Simulation summary

1. Zr3PdPt2ZnGa2 [Amm2]: DFT (r2SCAN) Zn 3d electron count per atom (filled states) 9.9, mean energy of the filled zinc 3d states measured from the Fermi level -7.25 eV, Ga 4s electron count per atom (filled states) 1.2, mean energy of the filled gallium 4s states measured from the Fermi level -6.94 eV, Ga 4p electron count per atom (filled states) 2.5, mean energy of the filled gallium 4p states measured from the Fermi level -3.01 eV